* Ga4SbAs3 (P-43m), Se on As's site: a hydrogen-like model (on r2SCAN+rVV10's band mass) (remark: a hydrogen-like estimate) E$_{C}$ − E$_{D}$ (HSE06) 0.01 eV, deepest defect level from the nearest band edge (HSE06) 0.01 eV
* AgInTeSe (Cc): HSE calculated bandgap 0.92 eV
* SrZnAsF (P4/nmm), (102)-oriented surface: r²SCAN (remark: on (102), next to As and Zn) r2SCAN activation energy for dissociation of adsorbed H$_{2}$ 1.13 eV, r2SCAN activation energy for H$_{2}$ dissociation from the gas phase 1.033 eV, H$_{2}$ dissociation TS energy (r2SCAN) 1.03 eV
* LuMn2Ga2C (P4/mmm): r²SCAN maximum atomic magnetic moment μ$_{max}$ 2.73 Bohr magnetons, saturation magnetic polarisation J$_{s}$ 0.00 T, magnitude of the spin polarisation of the Fermi-level density of states 0.00 %, energy advantage of parallel spin alignment over the best alternative arrangement -44 meV per magnetic atom
* Sr$_{2}$Pd$_{7}$ZnP$_{3}$ (I-4m2), neutral Zn vacancy, Zn-rich: r²SCAN formation energy 2.43 eV
* PtN2 (Pa-3), (201) surface: r2SCAN+rVV10 (remark: perhaps lowered by a distortion) surface energy σ 2.52 J/m^2
* AgCu$_{7}$Ge$_{8}$O$_{8}$N$_{8}$ (Cm): r²SCAN optical dielectric constant calculated with r2SCAN 5.08
* zeta-Mn$_{2}$N, C as a dilute alloying solute: r²SCAN enthalpy of solution of C substituting for N -0.03 eV, heat of solution of carbon on the nitrogen sublattice at the solubility limit 0.21 eV, relaxation volume of C on the N site -0.8 Å³